amorphous InGaZnO<sub>4</sub>, O atom (bonded to 2 In, 1 Ga and 1 Zn at 1.93 to 2.25 Å), undefected host, quenched structure no. 4; r2SCAN with semicore states (remark: such values missed their lab check; a learned potential made the glass); oxygen-17 quadrupolar coupling C_Q 2.31 MHz
monoclinic HfO2, technetium on the hafnium site, net magnetization 1 μB (q = +2), 2 μB (q = +1); HISS (remark: such values missed their lab check); classical (Franck-Condon) emission energy for radiative electron capture at charge +2 4.32 eV; vertical optical transition energy for electron ionization at q = +1 6.44 eV
the aqueous conversion of [In(C7H3NO4)(H2O)4]⁺ (pentagonal bipyramidal, singlet, ligand bound by 2 carboxyl O and 1 ring N) to [In(C7H3NO4)(H2O)3]⁺ (octahedral, singlet, ligand bound by 2 carboxyl O and 1 ring N), balanced by liquid water; ligand, in any protonation state: dipicolinate; PBE0-D3(BJ)/SMD//B3LYP-D4 with no outer waters (remark: not checked against measurements); standard Gibbs free energy change at 25 °C 6.7 kJ/mol
H-terminated Si(001)-(2×1), reaction SiCl2(g) + H* → SiHCl2* (insertion in a surface bond) at a surface Si atom, 2.36 nm² supercell; ωB97M-V//r2SCAN+rVV10 (remark: not checked against measurements); adsorption energy before reaction (negative if bound) -0.55 eV; reaction energy with the separated reactants as the zero of energy, to the product -1.83 eV
α-cristobalite SiO2(101) with 2.4 OSiMe3 and 2.4 OH per nm², C atom (in C6H10; bonded to 3 H and C; one of 2 alike) of reacted 3-hexyne (turned into C7H13 (with CH3 from the slab, on Si)), coverage 0.61 per nm²; r2SCAN+rVV10 (remark: one of several forms of this termination; other products may be lower); length of the C–H bond 1.09 Å; d(C–C) 1.53 Å; z coordinate relative to the highest non-hydrogen atom of the slab without adsorbate -1.1 Å
bcc Mo Σ9 (114)[1-10] symmetrical tilt grain boundary containing F, solute coverage of 1.19 nm⁻²; DFT (r2SCAN) (remark: this method missed its lab check); min. E<sub>seg</sub>, E(most stable segregation site) − E(most stable site in bulk Mo) -2.78 eV
reaction Ru(PhEt)(chd)* + O* → Ru(cyclo[CH2CHCHCHCHCH])(PhEt)* + OH* on Ru(0001) precovered with 7.5 O per nm², 1.59 nm² cell, PhEt: ethylbenzene, chd: 1,3-cyclohexadiene; harmonic transition-state theory on r2SCAN+rVV10//rev-vdW-DF2 (remark: the same calculation in rev-vdW-DF2 missed its lab check on clean surfaces' barriers; may be too fast, as any rise to the separated fragments isn't counted); log10 of the site-normalized forward rate constant in s⁻¹ at unit coverages, 200 °C 1.9; log10 of the site-normalized forward rate constant in s⁻¹ at unit coverages, 300 °C 3.9; log10 of the site-normalized forward rate constant in s⁻¹ at unit coverages, 400 °C 5.3
pyrrole adsorbed on bare TiN(100), 0.86 intact molecules per nm²; r2SCAN+rVV10; surface distortion energy 0.05 eV; adsorbate contribution to the deformation energy 0.01 eV; interaction energy between the distorted adsorbate and distorted surface -0.85 eV; non-local dispersion part of the adsorption energy -0.40 eV
germanium-substituted ZrO<sub>2</sub> in the antipolar Pbca structure with a dopant cation fraction of 12.5% and plane-by-plane filling of contiguous cation planes normal to the polar cell's b axis, variable-cell relaxation to zero stress, Zr<sub>28</sub>Ge<sub>4</sub>O<sub>64</sub> supercell; r2SCAN+rVV10 (remark: not checked against measurements; the monoclinic phase is strongly distorted); relative energy (monoclinic phase = 0) 75.9 meV per formula unit
elementary step Pt(CH<sub>3</sub>)<sub>2</sub>(CO)<sub>2</sub>* → Pt(CH<sub>3</sub>)<sub>2</sub>(CO)* + CO* on Si-terminated PtSi(011) (b < a < c setting); rev-vdW-DF2 (remark: it probably has a faster way to split); length of the breaking Pt-C bond in the transition state 2.47 Å; rigid-slab imaginary frequency at the first-order saddle point, given as a positive number 75 1/cm; transition-state net Bader charge of the adsorbate -0.99 e; ZPE correction to the forward barrier -0.05 eV
LaNi2Si [R-3m], (10-10) top surface, current in that plane and perpendicular to [-12-10], single crystal with fully diffuse surfaces; r2SCAN + a Boltzmann size-effect model (remark: not checked against measurements; its bulk resistivity comes from a calculation that missed its lab check); resistivity at 295 K for a film thickness of 5 nm 70.7 uOhm cm; resistivity at 295 K for a film thickness of 10 nm 59.1 uOhm cm; resistivity at 295 K for a film thickness of 20 nm 52.5 uOhm cm
CH3CHCH adsorbed on Ni/Si-terminated NiSi(111); optB88-vdW//rev-vdW-DF2 (remark: the same calculation in rev-vdW-DF2 missed its lab check); ΔE<sub>f</sub> [CH<sub>4</sub>(g)/H<sub>2</sub>(g) reference] 1.40 eV